Simulation summary

Compound & Space group & System & Method & Remark & Result \\
\hline
Ag4P2S7(001) surface & C2/c & Ag termination above S, from the bulk band edges & DFT-HSE06 & - & E_vac − E_VBM 6.43 eV \\
diamond cubic Si & - & In(Si)–Co(i) center & DFT-r2SCAN & - & association energy (isolated defects minus complex) for In(Si)^{-} + Co(i)^{+} ⇌ (In(Si)-Co(i))^{0} 0.50 eV \\
CdxAg1−xS (x = 0.625) & P63mc & statistically disordered mixed crystal & r2SCAN+rVV10 & - & atomic volume 24.0 Å^3/atom \\
BaZrN2 & P4/nmm & Al(Zr) defect, at the allowed chemical potentials that minimize its formation energy & r2SCAN with HSE06 band edges & - & defect formation energy at mid-gap 1.88 eV \\
wurtzite GaN & P63mc & As on N's site next to interstitial N & DFT-HSE06 & - & (+/0) donor level above the valence band 1.93 eV; (+/0) donor level below the conduction band 1.27 eV \\
La2CP(010) surface & P1 & P termination above La & DFT-r2SCAN & - & workfunction 2.96 eV \\
MoxRh1−xO2 (x = 0.75) & P42/mnm & statistically disordered mixed crystal & r2SCAN+U & - & mixing energy -17.6 meV per atom; alloy interaction parameter -0.282 eV per shared site; spin magnetisation per atom 0.42 Bohr magnetons per atom; ρ_calc 6.40 g/cc; (V − V_Vegard)/V_Vegard -0.4 % \\
ordered SiSe1.5S0.5(20-1) surface & Cm & Se termination above S and, on the other side, Se termination above Se and 2 Si & r2SCAN+rVV10 & - & average surface energy of the two slab faces 0.12 J/m²; mean surface stress (f_xx + f_yy)/2 (tension positive) 0.0 N/m \\
(VxTi1−x)2O3 (x = 0.75) & C2/c & statistically disordered mixed crystal & r2SCAN+U & - & mixing energy -27.0 meV per atom; alloy interaction parameter -0.360 eV per shared site; spin magnetisation per atom 0.00 Bohr magnetons per atom; ρ_calc 4.80 g/cc; (V − V_Vegard)/V_Vegard -0.3 % \\
CaF2 & Fm-3m & V(F)–V(F) center & DFT-HSE06 & - & association energy (isolated defects minus complex) for Fermi level at the host's own trapped hole's level -0.88 eV; association energy (isolated defects minus complex) for E_F at midgap -0.88 eV; association energy (isolated defects minus complex) for E_F at the CBM -0.46 eV; association energy (isolated defects minus complex) for neutral defects 0.42 eV \\
NiCr2O4 & Ima2 & - & r2SCAN+U & - & closest Cr–O contact distance 1.97 Å; closest Ni–O contact distance 1.97 Å \\
rutile TiO2 & - & manganese hopping between interstitial positions, charge state +3, unpaired electrons: 4 & RPA+ on r2SCAN's orbitals & this method missed its lab check & diffusion barrier along [0 0 1] 0.54 eV \\
GeAs4Se7(10-14) surface & P-3m1 & Se termination above Se and GeAs4Se3 & r2SCAN+rVV10 & - & specific surface energy 0.31 J/m² \\
Sr3Cu2O4I2 & I4/mmm & - & r2SCAN+rVV10 & - & absolute local spin moment on Cu including SOC 0.48 μ_B \\
ordered GaSb0.75As0.25(110) surface & P-43m & Ga2Sb2 termination above Ga2SbAs, from the bulk band edges & r2SCAN+rVV10 & - & CBM depth below vacuum 4.62 eV \\
Al & Fm-3m & dilute Cr solute & DFT-r2SCAN & it replaces Al & enthalpy of solution from the pure element -0.38 eV; enthalpy of dissolution per solute atom at saturation 0.42 eV; change in volume on solute incorporation -3.2 Å³ per solute atom; impurity moment μ_imp 3.0 μ_B \\